According to r²SCAN+U+rVV10, Sr₂Fe₃Sb(PO₄)₆ (R3, #146) has a volume of 12.4 Å³/atom. At the r²SCAN level, the (3 0 1) Ba₈La surface (I4/mmm, #139) shows a surface energy of 0.32 J/m2. According to Meep, on r²SCAN, cubic SrVO₃ has a wire-grid extinction ratio at 193 nm of 16.1 dB and a wire-grid transmittance at 193 nm of 36 %. According to r²SCAN, Ba₅Nb₃O₁₃ (P6₃/m, #176) has a shear modulus of 23 GPa and a Young's modulus of 61 GPa. At the DD-RSH-CAM with spin-orbit coupling level, MgCdZn₂S₄ (I-42m, #121) shows a calculated excess of the least direct gap over the band gap by DD-RSH-CAM of 0.00 eV. At the r²SCANh level, zinc-blende magnesium selenide (F-43m, #216) shows a formation energy of -1.51 eV/atom. Experiment gives MgSe (NaCl type (B1), Fm-3m) a formation enthalpy of -272 kJ/mol (298 K). According to r²SCAN+U, Ca₂Cu₃O₅ (Cmmm, #65) has a largest atomic moment of 0.59 μB and a magnetisation of 0.00 T. At the AMSET (on r²SCAN's bands) level, Na₂ZnSi₃O₈ (P2₁, #4) shows a mobility of electrons in the photodiode of 20.9 cm²/(V s) and a mobility of holes in the photodiode of 0.9 cm²/(V s).